Simulation summary

Q: What does GGA-PBEsol give for Ca$_3$GeO$_5$ [No. 140]?
A: The direction-averaged hole mass m$_h$ (harmonic mean) is 1.438 m0, the polycrystalline shear modulus in the Voigt-Reuss-Hill approximation is 55.82 GPa, the aggregate Young's modulus Y (VRH) is 139.9 GPa, the elastic tensor component C$_{11}$ is 160.1 GPa and the elastic tensor component C$_{12}$ is 40.24 GPa.